Computed values

## gas-phase reaction VPh4 → VPh3 + Ph
PBE0-D3(BJ) results
remark: not checked against measurements
bond dissociation enthalpy at 298 K: 254.8 kJ/mol
reaction entropy at 298 K and 1 bar: 192 J/(mol K)

## the gas-phase reaction InBr3(OH2) → InBr3 + H2O
ωB97M-V//PBE0-D3(BJ) results
remark: this method missed its lab check
bond dissociation enthalpy at 298 K: 72.8 kJ/mol
Gibbs energy of reaction at 298 K and 1 bar: 36 kJ/mol
Gibbs energy of reaction at 500 K and 1 bar: 11 kJ/mol
Gibbs energy of reaction at 700 K and 1 bar: -14 kJ/mol

## the gas-phase reaction VCl3I → VCl3 + I
CCSD(T)//PBE0-D3(BJ) results
remark: the program warned about an electronic state
bond dissociation enthalpy at 298 K: 184.7 kJ/mol

## gas-phase reaction InCl3(py) → InCl3 + pyridine, py: pyridine
ωB97M(2)//PBE0-D3(BJ) results
remark: this method missed its lab check
bond dissociation enthalpy at 298 K: 140.0 kJ/mol

## gas-phase reaction ZnEtCl → ZnCl + Et
r²SCAN-D4//PBE0-D3(BJ) results
remark: the same calculation in ωB97M-V missed its lab check
bond dissociation enthalpy at 298 K: 267.0 kJ/mol

## the gas-phase reaction InCl2(OSiH3) → InCl(OSiH3) + Cl
ωB97M-V//PBE0-D3(BJ) results
remark: not checked against measurements
bond dissociation enthalpy at 298 K: 363.9 kJ/mol
Gibbs energy of reaction at 298 K and 1 bar: 324 kJ/mol
Gibbs energy of reaction at 500 K and 1 bar: 295 kJ/mol
Gibbs energy of reaction at 700 K and 1 bar: 267 kJ/mol

## the gas-phase reaction MnCp(CO)2(PF3) → MnCp(CO)(PF3) + CO
ωB97M(2)//PBE0-D3(BJ) results
remark: this method missed its lab check; far from the other functionals; a ground state's spin is unsure
bond dissociation enthalpy at 298 K: 325.8 kJ/mol

## gas-phase reaction YCp3(CO) → YCp3 + CO
ωB97M-V//PBE0-D3(BJ) results
remark: not checked against measurements
bond dissociation enthalpy at 298 K: 38.8 kJ/mol
Gibbs energy of reaction at 298 K and 1 bar: -3 kJ/mol
Gibbs energy of reaction at 500 K and 1 bar: -33 kJ/mol
Gibbs energy of reaction at 700 K and 1 bar: -62 kJ/mol

## gas-phase reaction GaMe(NH2)2 → Ga(NH2)2 + Me
ωB97M(2)//PBE0-D3(BJ) results
remark: not checked against measurements; a structure keeps a stray imaginary mode
bond dissociation enthalpy at 298 K: 332.7 kJ/mol

## the gas-phase reaction BMe2(Me-amd) → BMe(Me-amd) + Me, Me-amd: N,N'-dimethylacetamidinato
r²SCAN-D4//PBE0-D3(BJ) results
remark: not checked against measurements
bond dissociation enthalpy at 298 K: 310.1 kJ/mol

## gas-phase reaction MoO2Cl2(C2H4) → MoO2Cl2 + C2H4
r²SCAN-D4//PBE0-D3(BJ) results
remark: this method missed its lab check; a ligand is only loosely held
bond dissociation enthalpy at 298 K: 9.7 kJ/mol

## the gas-phase reaction SiH2(NCMe) → SiH2 + MeCN, NCMe: acetonitrile
ωB97M(2)//PBE0-D3(BJ) results
remark: not checked against measurements
bond dissociation enthalpy at 298 K: 83.8 kJ/mol

## gas-phase reaction ZrCl4(OH2) → ZrCl4 + H2O
r²SCAN-D4//PBE0-D3(BJ) results
remark: not checked against measurements
bond dissociation enthalpy at 298 K: 60.6 kJ/mol

## gas-phase reaction Zr(NH2)(NMe2)3 → Zr(NMe2)3 + NH2
r²SCAN-D4//PBE0-D3(BJ) results
remark: not checked against measurements
bond dissociation enthalpy at 298 K: 395.2 kJ/mol

## the gas-phase reaction TiF2 → TiF + F
ωB97M-V//PBE0-D3(BJ) results
bond dissociation enthalpy at 298 K: 617.5 kJ/mol
Gibbs energy of reaction at 298 K and 1 bar: 582 kJ/mol
Gibbs energy of reaction at 500 K and 1 bar: 557 kJ/mol
Gibbs energy of reaction at 700 K and 1 bar: 532 kJ/mol

## gas-phase reaction Zr(OH)3 → Zr(OH)2 + OH
CCSD(T)//PBE0-D3(BJ) results
remark: not checked against measurements; a ground state's spin is unsure
bond dissociation enthalpy at 298 K: 551.3 kJ/mol

## gas-phase reaction SnMe2Cl2 → SnMe2Cl + Cl
ωB97M(2)//PBE0-D3(BJ) results
bond dissociation enthalpy at 298 K: 397.6 kJ/mol

## gas-phase reaction YCp3(PMe3) → YCp3 + PMe3
PBE0-D3(BJ) results
remark: not checked against measurements
bond dissociation enthalpy at 298 K: 91.7 kJ/mol
reaction entropy at 298 K and 1 bar: 171 J/(mol K)

## gas-phase reaction AsCl2(NHtBu) → AsCl2 + NHtBu
ωB97M(2)//PBE0-D3(BJ) results
remark: not checked against measurements
bond dissociation enthalpy at 298 K: 284.1 kJ/mol

## the gas-phase reaction WCl5(NCMe) → WCl5 + MeCN, NCMe: acetonitrile
ωB97M-V//PBE0-D3(BJ) results
remark: this method missed its lab check; spin-orbit coupling is treated only roughly
bond dissociation enthalpy at 298 K: 72.7 kJ/mol
Gibbs energy of reaction at 298 K and 1 bar: 33 kJ/mol
Gibbs energy of reaction at 500 K and 1 bar: 5 kJ/mol
Gibbs energy of reaction at 700 K and 1 bar: -22 kJ/mol

## gas-phase reaction TaEt2 → TaEt + Et
ωB97M-V//PBE0-D3(BJ) in PySCF results
bond dissociation enthalpy at 298 K: 290.0 kJ/mol

## the gas-phase reaction InMe3(NH2Me) → InMe3 + MeNH2
ωB97M(2)//PBE0-D3(BJ) results
remark: this method missed its lab check
bond dissociation enthalpy at 298 K: 73.4 kJ/mol

## gas-phase reaction ZrCl(OMe)3 → Zr(OMe)3 + Cl
ωB97M(2)//PBE0-D3(BJ) results
remark: not checked against measurements
bond dissociation enthalpy at 298 K: 500.5 kJ/mol

## gas-phase reaction ZrCl4(NHMe2) → ZrCl4 + HNMe2
r²SCAN-D4//PBE0-D3(BJ) results
remark: not checked against measurements
bond dissociation enthalpy at 298 K: 99.5 kJ/mol

## gas-phase reaction V(vinyl)4 → V(vinyl)3 + vinyl
ωB97M(2)//PBE0-D3(BJ) results
remark: not checked against measurements
bond dissociation enthalpy at 298 K: 217.3 kJ/mol

## gas-phase reaction Ni(PF3)2 → Ni(PF3) + PF3
PBE0-D3(BJ) results
remark: this method missed its lab check
bond dissociation enthalpy at 298 K: 160.6 kJ/mol
reaction entropy at 298 K and 1 bar: 147 J/(mol K)

## the gas-phase reaction SbPh3 → SbPh2 + Ph
CCSD(T)//PBE0-D3(BJ) results
remark: not checked against measurements
bond dissociation enthalpy at 298 K: 292.4 kJ/mol

## gas-phase reaction AgCl(vtms) → AgCl + SiMe3(vinyl), vtms: vinyltrimethylsilane
r²SCAN-D4//PBE0-D3(BJ) results
remark: not checked against measurements
bond dissociation enthalpy at 298 K: 146.4 kJ/mol

## gas-phase reaction La(dmp)3 → La(dmp)2 + dmp, dmp: 3-dimethylaminopropyl
ωB97M(2)//PBE0-D3(BJ) results
remark: not checked against measurements; the functionals disagree widely
bond dissociation enthalpy at 298 K: 323.9 kJ/mol

## the gas-phase reaction GaMe2(StBu) → GaMe2 + StBu
CCSD(T)//PBE0-D3(BJ) results
remark: not checked against measurements
bond dissociation enthalpy at 298 K: 356.7 kJ/mol

## the gas-phase reaction GaMe(OH)2 → Ga(OH)2 + Me
PBE0-D3(BJ) results
remark: not checked against measurements
bond dissociation enthalpy at 298 K: 308.2 kJ/mol
reaction entropy at 298 K and 1 bar: 145 J/(mol K)

## the gas-phase reaction Pt(C2H4)(CO)3 → Pt(CO)3 + C2H4
ωB97M(2)//PBE0-D3(BJ) results
remark: not checked against measurements
bond dissociation enthalpy at 298 K: 39.0 kJ/mol